Simulation summary

1. triclinic ordered GeTe0.25S0.75 (space group P-1, no. 2): the single-layer tool (HSE06, on r2SCAN+D4's structure) band gap of a free layer in HSE06 2.02 eV
2. orthorhombic SnS (space group Pnma, no. 62): HSE06 band gap of a free layer in HSE06 2.07 eV